Calculated properties

r2SCAN predicts that KSr₂La₂BiCu₃O₁₀ in #2 has a total magnetic moment per atom of 0.00 Bohr magnetons per atom. r²SCAN+rVV10 predicts that Sr3IrO6 in P21/c has a computed VBM–CBM gap of 0.77 eV. r2SCAN predicts that Zr₇Ga₄C₅(0001) surface in #164 (slab: large) has an Ead of F using r²SCAN of -1.34 eV. r2SCAN gives Zr₄Tc₇Ge₆ in #229 a ρ of 8.93 g/cm^3, an energy relative to competing phases of 114 meV atom⁻¹, a cohesive energy Ec of 5.77 eV/atom and a density of states at the Fermi energy of 0.81 per eV per atom. r2SCAN predicts that Ti₃TaO₃N(112̄0) surface in #189 has a surface energy σ of 1.78 J/m2. r2SCAN gives Ba₁₃Au₁₄Bi₁₄(0001) surface in #164 an E_vac − EF of 5.24 eV. HSE06 gives MgBe₃Te₄ in #31 a ΔHf of -0.59 eV/atom. RPBE predicts that the (101) surface of Ba4GeO3 in P21/m has a RPBE ΔE_ads(*N) of 0.27 eV.